Computed values

MgTiON (P4/nmm)
functional: r2SCAN meta-GGA
formation energy from the elements: -2.39 eV/atom